reaction Ru(EtCp)(dmpd)* + O* → Ru(CH3C(CH)CHC(CH2)CH3)(EtCp)* + OH* on Ru(0001), dmpd: 2,4-dimethylpentadienyl by harmonic transition-state theory on optB88-vdW//rev-vdW-DF2 (remark: the same calculation in rev-vdW-DF2 missed its lab check on barriers; an adsorbed state has a lower form, perhaps behind a barrier) → log10 of the forward rate coefficient in s⁻¹ per surface site at 200 °C, for unit coverages of the reactants 2.4, log10 of the forward rate coefficient in s⁻¹ per surface site at 300 °C, for unit coverages of the reactants 4.3, log10 of the forward rate coefficient in s⁻¹ per surface site at 400 °C, for unit coverages of the reactants 5.6
elementary step MoO(OH)Br2* + * → MoOBr2* + OH* on Mo(111) by harmonic transition-state theory on RPBE//rev-vdW-DF2 → 200 °C forward rate constant, log10(k/s⁻¹) 10.7, 300 °C forward rate constant, log10(k/s⁻¹) 11.1, 400 °C forward rate constant, log10(k/s⁻¹) 11.4, log10 of the reverse rate coefficient in s⁻¹ per surface site at 300 °C, for unit coverages of the reacting species 5.7
the reaction Rh(C2H4)2* → Rh(C2H4)* + C2H4* on Rh(211) by harmonic transition-state theory on r2SCAN+rVV10//rev-vdW-DF2 (remark: the same calculation in rev-vdW-DF2 missed its lab check on barriers; a pose with a barely broken bond is lower; the barrier may be too low, as DFT didn't follow the whole path; an earlier saddle may be higher; the slab's lower magnetic state isn't used) → 200 °C forward rate constant, log10(k/s⁻¹) 9.0, 300 °C forward rate constant, log10(k/s⁻¹) 9.6, 400 °C forward rate constant, log10(k/s⁻¹) 10.0
reaction AlH2(acac)* → AlH(acac)* + H* on Ir(111), acac: acetylacetonate by harmonic transition-state theory on r2SCAN+rVV10//rev-vdW-DF2 (remark: the same calculation in rev-vdW-DF2 missed its lab check on barriers; a bond is so stretched that an adsorbate may be little more than its pieces) → 200 °C forward rate constant, log10(k/s⁻¹) 12.6, 300 °C forward rate constant, log10(k/s⁻¹) 12.7, 400 °C forward rate constant, log10(k/s⁻¹) 12.8